Crystal & Symmetry & Case & Theory & Remark & Result & lab value \\
\hline
SnGeC & Imm2, orthorhombic & - & PBEsol & - & volume per atom 17.2 A^3/atom & - \\
Zn$_6$SeS$_2$Te$_3$ & P31m, trigonal & +1.6% biaxial strain in the (0001) plane, other dimensions held & PBEsol & - & mean nearest-neighbour distance 2.441 Å; minimum first-shell coordination distance d$_{min}$ of Zn 2.332 Å; longest Zn–X distance (X = first-shell neighbor) 2.645 Å & - \\
WMoTe$_4$ & Pm, monoclinic & -3% biaxial strain in the (001) plane, other dimensions held & PBE+D3(BJ) & - & mean nearest-neighbour distance 2.716 Å; minimum first-shell coordination distance d$_{min}$ of Mo 2.683 Å; longest Mo–X distance (X = first-shell neighbor) 2.794 Å & - \\
ScBN$_2$ & R3, rhombohedral & - & PBE+D3(BJ) & - & volume per atom 11.7 A^3/atom & - \\
GaAlNP & R3m, rhombohedral & at 5 GPa & r2SCAN+D4 & - & volume per atom 14.4 A^3/atom & - \\
HfZrNbN$_3$ & Imm2, orthorhombic & +1.6% biaxial strain in the (001) plane, other dimensions held & PBE & - & N(E) within ~0.2 eV of E$_F$ 0.349 states/eV per atom; strain-induced change in total energy 10.79 meV atom⁻¹; mean in-plane normal stress in the tension-positive convention 9.577 GPa & - \\
Ta$_2$NbCN$_2$ & Pm, monoclinic & - & WC & - & theoretical bandgap 0.00 eV & - \\
MgGa$_2$GeN$_4$ & I$\bar{4}$, tetragonal & +3% biaxial strain in the (110) plane, other dimensions held & PBEsol & - & ε(0) 11.0 & - \\
Mn$_3$Co$_6$Ga$_2$Sn & P$\bar{3}$m1, trigonal & - & MACE-MPA-0 (machine-learned potential) & - & bulk elastic modulus 167 GPa & - \\
Zr$_3$TiSi$_4$ & Pm, monoclinic & -3% uniaxial strain along [010] & TPSS & - & N(E) within ~0.2 eV of E$_F$ 0.304 states/eV per atom & - \\
ZrTi3N4 & Imma & - & r2SCAN & doubtful: it includes the strain energy of another functional's geometry & energy relative to the P4/mmm ordering 0.667 meV atom⁻¹ & - \\
lanthanum cobalt oxide (LaCoO$_3$) & Imma, orthorhombic & -3% biaxial strain in the (010) plane & PBEsol & - & magnetization M 0.21 μB per atom & LaCoO3 (phase not stated): saturation moment per atom 0.14 μB (film, 10 K, epitaxially strained on LSAT(111)) \\
BaCa2Sb2 & P-3m1 & - & PET-OMat-S (machine-learned potential) & - & volume per atom 39.6 A^3/atom & - \\
antimony(III) telluride (Sb$_2$Te$_3$) & R$\bar{3}$m, rhombohedral & at 3 GPa & PBE+D3(BJ) & - & ΔV/V$_0$ -5.719 % & - \\
rutile MgF2 & P42/mnm & -3.6% biaxial strain in the (001) plane, other dimensions held & PBEsol & - & mean in-plane normal stress in the tension-positive convention -9.613 GPa & - \\
Sn$_3$PbO$_4$ & - & freestanding sheet & PBEsol & without LO-TO splitting & top zone-centre optical mode 520 cm^-1 & - \\
Na$_2$MnOF$_4$ & Cmc2$_1$, orthorhombic & - & PBE+U & - & lattice constant a 3.713 Å; lattice constant b 11.44 Å; lattice parameter c 10.72 Å & - \\
Cu$_2$CdSnO$_4$ & P$\bar{3}$m1, trigonal & - & PBE & - & N(E) within ~0.2 eV of E$_F$ 0.587 states/eV per atom; maximum local spin moment 0.000 μ_B & - \\
AgAlC$_2$O$_6$ & R$\bar{3}$, rhombohedral & - & BLYP & - & theoretical minimum vertical band gap 3.295 eV & - \\
Rb$_2$BaMgP$_2$O$_8$ & P$\bar{3}$m1, trigonal & - & SevenNet-0+D3(BJ) (machine-learned potential) & - & G$_{Hill}$ 34.94 GPa; modulus of elasticity (Hill average) 90.66 GPa; second-order elastic constant C$_{11}$ 143.2 GPa; second-order elastic constant C$_{12}$ 73.32 GPa; second-order elastic constant C$_{13}$ 26.12 GPa; second-order elastic constant C$_{33}$ 139.8 GPa & - \\
Pb$_3$Zr$_2$S$_7$ & I4/mmm, tetragonal & - & PBEsol & - & volume per atom 24.4 A^3/atom & - \\
monoclinic cobalt monogermanide & - & +2.4% biaxial strain in the (001) plane, other dimensions held & PET-OMAD-S (machine-learned potential) & - & strain-induced change in total energy 16.67 meV atom⁻¹; mean in-plane normal stress in the tension-positive convention 8.151 GPa & - \\
rhodium monotelluride (RhTe) & P6$_3$/mmc, hexagonal & - & PBE & - & N(E) within ~0.2 eV of E$_F$ 0.679 states/eV per atom & - \\
Ge3SiO8 & Cmmm & +0.5% biaxial strain in the (100) plane & PBE & - & m$_h$* (harmonic average over directions) 1.351 m₀; strain-induced change in total energy 0.726 meV atom⁻¹; mean in-plane normal stress in the tension-positive convention 2.994 GPa & - \\